First-principles data

r²SCAN+rVV10//rev-vdW-DF2 predicts that SiHF(a) → SiH(a) + F(a) on the Si-terminated (111) face of TiSi₂, Strukturbericht C54 (remark: the same calculation in rev-vdW-DF2 missed its lab check; the surface itself rearranges) has an activation energy from the adsorbed reactant of 0.93 eV.
PBE0-D3(BJ) gives the gas-phase reaction Zn(iPr)2 + HF → Zn(iPr)F + C3H8 (remark: not checked against measurements) a heat of reaction at 298 K (ΔH, negative if exothermic) of -120.7 kJ/mol and a reaction entropy at 298 K and 1 bar of 14 J/(mol K).
transition-state theory on optB88-vdW//r²SCAN+rVV10 predicts that the reaction Mo(CO)6 → Mo(CO)5* + CO on dried amorphous SiO2, with strained, exposed Si and 1.4 free OH per nm² (1.45 nm² cell, gas at 10 Pa) (remark: r2SCAN+rVV10 missed its lab check on sticking probabilities; one patch of a glass that a learned potential made; the slab has a lower form) has a lg(r_net / s⁻¹) per site, competing pathways excluded, T = 150 °C of -5.7, a lg(r_net / s⁻¹) per site, competing pathways excluded, T = 250 °C of -4.6, a lg(r_net / s⁻¹) per site, competing pathways excluded, T = 350 °C of -3.8 and a lg(r_net / s⁻¹) per site, competing pathways excluded, T = 450 °C of -3.2.
r²SCAN-D4//ωB97X-D3(BJ) predicts that the gas-phase dissociative ionization e⁻ + SnMe3(NHMe) → SnMe2(NHMe) + CH3⁺ + 2 e⁻ (remark: not checked against measurements) has a 0 K thermochemical limit for the reaction of 12.64 eV.
r²SCAN with semicore states gives an In atom (bonded to 4 O at 1.98 to 2.14 Å) in amorphous phase of In-Ga-Zn-O with 1:2:1 cation stoichiometry (undefected host, quenched structure no. 2) (remark: such values missed their lab check, which had only other elements; a learned potential made the glass) a quadrupole coupling constant C_Q of ¹¹⁵In of -366 MHz.
HSE06 on r²SCAN geometries gives an O vacancy (charge +1; the missing O was bonded to 2 Ga and 1 Zn; nearest metals Ga at 1.5 Å, Zn at 2.3 Å, Ga at 2.4 Å, Ga at 3.0 Å and Zn at 3.5 Å) in amorphous GaZnO_x (Ga/Zn = 5/1) (remark: not checked against measurements; a learned potential made the glass; this form is never the stable one in HSE06) a root-mean-square width of the entire electron spin resonance spectrum arising from indium, gallium and hydrogen hyperfine interactions of 113.5 mT, a second-moment width √M_2 of the full In, Ga and H ESR hyperfine envelope omitting the nucleus with the largest share of M_2 of 2.6 mT and an effective fraction of the ~170-atom cell over which the spin is delocalised (participation ratio) of 0.022.
r2SCAN meta-GGA gives an In atom (bonded to 7 O; to 6 O without the defect; 2.92 Å from the defect) at interstitial H (charge -1; as a hydroxyl; nearest metals Zn at 2.3 Å, In at 2.5 Å, In at 2.6 Å, In at 2.7 Å and In at 2.9 Å) in amorphous InGaZnO4 (cooled at 270 K/ps) (remark: such values missed their lab check, which had only other elements; a learned potential made the glass; metals trap two of the electrons, and in HSE06 such forms are almost never as stable as charge +1) a quadrupole coupling constant C_Q of ¹¹⁵In of -208 MHz and an asymmetry η_Q of the quadrupole coupling tensor of 0.77.
r2SCAN meta-GGA predicts that an additional cobalt atom in the amorphous CaMgSi₂O₆ matrix (net charge +1, mean of per-cell minimum-energy sites) (remark: this method missed its lab check; a learned potential made the glass) has a NN distance around Co of 1.94 Å.
rev-vdW-DF2//r²SCAN+rVV10 predicts that MoO2Cl2 adsorbed on a full inhibitor layer of butanoic acid (bound by nPrCOOH + NH2* → C4H7O2* + NH3; 4.3 per nm²) on a-Si₃N₄ with 4.3 NH₂/nm² and 4.3 NH/nm² (supercell area of 1.16 nm²) (remark: not checked against measurements; one patch of a glass that a learned potential made; the slab has a lower form) has an energy of molecular adsorption, with negative values meaning bound of -0.75 eV.
B2GP-PLYP-D3(BJ)//ωB97X-D3(BJ) predicts that the process IrFCl(g) + e⁻ → IrCl(g) + F⁺(g) + 2e⁻ (remark: not checked against measurements) has a 0 K thermochemical limit for the reaction of 21.96 eV.
r2SCAN meta-GGA gives an O atom (bonded to 1 In and 2 Ga; 2.58 Å from the defect) at an O vacancy holding two H (charge +2; as one H on metal and a hydroxyl; the missing O was bonded to 3 In and 1 Ga; nearest metals In at 2.1 Å, Ga at 2.1 Å, In at 2.4 Å, In at 2.6 Å and In at 3.3 Å) in amorphous InGaO_x (In/Ga = 2/1) (remark: not checked against measurements; a learned potential made the glass; without the cell's charged background, about 0.2 eV higher per unit of positive charge; with the core hole its sign may differ) an O 1s binding energy shift without final-state effects, relative to the O average in the defect-free film of 0.13 eV and a change in the atom's initial-state O 1s binding energy on introducing the defect of -0.02 eV.
r²SCAN ΔSCF on r²SCAN+rVV10 geometries predicts that an N atom (in C8H25N4Zr; bonded to 2 C and Zr; one of 2 alike) of reacted Zr(NMe2)4 (turned into C8H25N4Zr (with H from the slab, on Hf and O)) on amorphous HfO₂ with 6.7 OH groups/nm² (at a coverage of 0.84/nm²) (remark: not checked against measurements; one small patch, and a learned potential made the glass; other products may be lower) has a N 1s core-level shift relative to N bonded to 2 C and Zr in gas-phase Zr(NMe2)4 of -0.43 eV, a N 1s initial-state CLS (vs. N bonded to 2 C and Zr in gas-phase TDMAZr) of 0.46 eV and a final-state (screening) part of the N 1s shift (relative to N bonded to 2 C and Zr in gaseous Zr(NMe2)4) of -0.89 eV.
HSE06-D3(BJ)//r²SCAN+rVV10 with a ωB97M-V cluster correction predicts that the etch step (*Si)(*SiH)2Si(OH) + H2O(g) + NH3(g) → (*Si)(*SiH)Si(OH)2 + *SiH2 + NH3(g) (H2O breaking the Si-Si chain bond, with NH3 as the proton's relay) on H-covered Si(110) with one adatom bound to each topmost Si (in-plane cell area of 1.25 nm²) (remark: not checked against measurements) has an energy of co-adsorption of both molecules prior to reaction (exothermic negative) of -0.84 eV, a ΣE(isolated products) − ΣE(isolated reactants) of 0.10 eV, a relative energy of the adsorbed product state (separated reactants = 0) of -0.39 eV and an E_des of the gaseous product of 0.49 eV.
r²SCAN+rVV10 predicts that BCl₃ on GaN(0001) with 75% of top Ga sites capped by OH and 25% by H₂O (non-dissociative adsorption, θ = 0.95 nm⁻²) (remark: the slab has an unscreened polarization field; the surface is metastable, as it has a lower form; at best metastable, as a reacted form is lower in r2SCAN+rVV10; a bond of the surface opens) has a total Bader charge summed over the adsorbate atoms, net of nuclear charge of 0.07 e and an adsorbate-induced shift of the vacuum level of 0.97 eV.
RPBE//rev-vdW-DF2 predicts that the reaction Al(N(CH3)2)2(EtCp)* → Al(N(CH3)2)(EtCp)* + N(CH3)2* on Al-terminated RuAl(100) has an activation energy from the adsorbed reactant of 0.68 eV and a transition-state energy relative to the gas-phase reactant of -0.28 eV.
r2SCAN meta-GGA predicts that a fluorine–fluorine defect pair (Fᵢ–Fᵢ) in diamond-cubic germanium (Fd-3m) (most stable configuration of each charge state) has a defect relaxation volume for q = 0 of 17.7 Å³, a minimum dE_f/dε over defect orientations for biaxial tensile strain in the (001) plane, charge state 0 of -190 meV/%, a largest (most positive or least negative) strain derivative of the formation energy among defect orientations, (001) biaxial tension, q = 0 of -59 meV/%, a dE_f/dε for uniaxial stress ∥ [110] (ε > 0 in tension, q = 0, min. over orientations) of -174 meV/% and a strain derivative of the defect formation energy for uniaxial stress along [110] (tensile strain positive), charge state 0, maximum over defect orientations of -8 meV/%.
r2SCAN meta-GGA gives an O atom (bonded to 2 Ga and 1 Zn; 3.12 Å from the defect) at interstitial H (charge -1; as a hydroxyl; nearest metals Zn at 2.3 Å, Ga at 2.3 Å, Ga at 2.5 Å, Ga at 3.2 Å and Zn at 3.3 Å) in amorphous GaZnO_x (Ga/Zn = 1/1) (remark: not checked against measurements; a learned potential made the glass; it may ionize in a larger cell; metals trap two of the electrons, and in HSE06 such forms are almost never as stable as charge +1; includes a lasting rearrangement of the glass; without the cell's charged background, about 0.2 eV higher per unit of positive charge; with the core hole its sign may differ) an O 1s binding energy shift without final-state effects, relative to the O average in the defect-free film of -0.15 eV and a change in the atom's initial-state O 1s binding energy on introducing the defect of -0.10 eV.
RPBE//rev-vdW-DF2 gives the reaction Mo(N(CH3)2)4(g) + 8 H2O(g) → Mo(s) + 8 CO(g) + 20 H2(g) + 2 N2(g) (remark: this method missed its lab check, putting depositions too far uphill) a ZPE-uncorrected reaction energy (electronic energies only) of 14.03 eV, a reaction free energy at 200 °C with each gas at 1 bar of -3.22 eV, a reaction free energy at 300 °C with each gas at 1 bar of -5.92 eV and a reaction free energy at 400 °C with each gas at 1 bar of -8.66 eV.
PBEsol on r²SCAN geometries predicts that slip by 1/2[1-10] on (110) in ZnS (zinc(II) sulfide) (F-43m) (remark: not checked against measurements) has an unstable stacking energy, atoms relaxed laterally as well as along the fault normal of 1005 mJ/m².
HSE06 (partly with r²SCAN force constants) + T-matrix and Boltzmann transport predicts that the phosphorus interstitial in zinc-blende boron nitride (q = +1, without phonon-carrier scattering) (remark: the same calculation in r2SCAN missed its lab check on dopants that give free carriers; the defect's scattering is probably a little low) has a defect density threshold for 10% suppression of κ_ph at T = 300 K of 2.3e+18 cm^-3 and a defect density threshold for 50% suppression of κ_ph at T = 300 K of 3e+19 cm^-3.
RPBE//r²SCAN+rVV10 gives the reaction aniline → C6H6N* + H* (by C-H scission) on clean (110)-oriented NiAl surface (supercell area of 0.92 nm²) (remark: not checked against measurements) an E(adsorbed products) − E(separated reactants) of 0.77 eV.
r²SCAN+rVV10 gives tetragonal (P42/nmc) Hf0.5Zr0.5O2 with Sr on 3.12% of the cation sites and compensating vacancies on 1.56% of the O sites (clamped to the polar phase's (111) plane at +2% biaxial strain, in its own lowest orientation, one quasi-random Zr16Hf15SrO63 cell) (remark: the tetragonal cell is distorted, and is tetragonal only on average) a cell volume normalised by the number of cation sites of 34.06 Å³ and an in-plane film stress, averaged over the two in-plane directions (tensile > 0) of 2.8 GPa.
HSE06 on r²SCAN+rVV10 geometries gives charge-compensated La-doped tetragonal HfO₂ (P42/nmc) with La on 6.25% of cation sites and vacancies on 1.56% of O sites (coherent with the (111) plane of the polar phase at -1% biaxial strain, in its own most stable orientation, one SQS supercell (Hf₃₀La₂O₆₃)) (remark: not checked against measurements; the tetragonal cell is distorted, and is tetragonal only on average) a computed band gap E_g (counting any defect levels) of 5.80 eV.
transition-state theory on r²SCAN+rVV10 predicts that the reaction O-H* + MoCl5 → O-MoCl4* + HCl on Cu₂O(100) with 5.6 bridging OH/nm² (model of native copper oxide) (in-plane cell area 1.43 nm², pressure of the gas 10 Pa) (remark: this method missed its lab check on sticking probabilities; a lower path may exist) has a log k_b (base 10, backward reaction, s⁻¹) at 250 °C of 8.0 and a base-10 logarithm of the reactive sticking coefficient, 250 °C of 0.0.
harmonic transition-state theory on rev-vdW-DF2 predicts that the reaction C2H5* + O* → C2H4* + OH* on Ru(10-15) (remark: this method missed its lab check on barriers) has a log10(k_f/s⁻¹) at 200 °C, per site at unit coverages of -0.3, a log10(k_f/s⁻¹) at 300 °C, per site at unit coverages of 2.1, a log10(k_f/s⁻¹) at 400 °C, per site at unit coverages of 3.7 and a log10 of the reverse rate coefficient in s⁻¹ per surface site at 300 °C, for unit coverages of the reacting species of 0.7.
ωB97M-V without VV10//ωB97X-D3(BJ) gives gaseous Mo(MeCp)2 (name: bis(methylcyclopentadienyl)molybdenum) (remark: not checked against measurements) an average static electronic dipole polarizability of 24.3 Å³.
r2SCAN meta-GGA gives interstitial F at the (211) twin boundary in θ-CuAl2 (1.36 solute atoms per nm²) (remark: may include another fault beside the boundary) a minimum F-Al distance of 1.89 Å and a solute-induced expansion normal to the boundary (relative to the clean boundary) of 0.06 Å.
r2SCAN meta-GGA gives an adsorbed silicon atom on the Si-terminated surface of (10-10)-oriented C40 NbSi₂ (terminating atoms displaced, lowest energy found at the periodicity of the truncated bulk) (remark: not checked against measurements) a Vineyard attempt frequency along [010] of 5.8 THz and a magnitude of the imaginary frequency at the saddle point, along [010] of 2.3 THz.
transition-state theory with Eckart tunneling on CCSD(T)//ωB97X-D3(BJ) gives the gas-phase reaction of TaF₅ with CH₃CH(CH₃)OH to form Ta(CH₃CH(CH₃)O)F₄ by proton transfer and HF elimination (remark: the same calculation in ωB97M-V missed its lab check on rates; overstated, as the saddle lies below the reactants; its basis overbinds saddles with such heavy atoms, so the barrier is probably too low) a log10 of the high-pressure-limit rate constant (cm³ molecule⁻¹ s⁻¹) at 100 °C of -12.4, a log10 of the high-pressure-limit rate constant (cm³ molecule⁻¹ s⁻¹) at 200 °C of -13.0, a log10 of the high-pressure-limit rate constant (cm³ molecule⁻¹ s⁻¹) at 300 °C of -13.3 and a log10 of the high-pressure-limit rate constant (cm³ molecule⁻¹ s⁻¹) at 400 °C of -13.5.
r2SCAN meta-GGA gives sphalerite-structure AlN:(Zn,Zr) with 12.5 at.% Zn and 12.5 at.% Zr relative to all cations (zero external stress, random alloy modelled by one Al₃₆Zn₆Zr₆N₄₈ SQS) (remark: the same calculation in HSE06 missed its lab check) a computed band gap E_g (counting any defect levels) of 2.35 eV.
r²SCAN+rVV10//rev-vdW-DF2 predicts that the reaction Ni(CH₂CHCH₂)₂* + H* → Ni(CH₂CHCH₂)* + CH₃CHCH₂* on the Ni/Si-terminated NiSi(111) surface (remark: the same calculation in rev-vdW-DF2 missed its lab check; a much lower path may exist) has an energy barrier measured from the isolated adsorbed reactants of 1.76 eV.
scalar-relativistic r²SCAN predicts that a free pair of neutral silicon and palladium atoms (pair energy minus the sum of the isolated-atom energies, lowest state found) (remark: not checked against measurements) has an energy relative to the separated atoms at R = 0.2 Å of 11493.7 eV, an energy relative to the separated atoms at R = 0.25 Å of 7049.5 eV, an energy relative to the separated atoms at R = 0.3 Å of 4647.5 eV, an energy relative to the separated atoms at R = 0.35 Å of 3239.6 eV, an energy relative to the separated atoms at R = 0.4 Å of 2296.1 eV and an energy relative to the separated atoms at R = 0.45 Å of 1642.2 eV.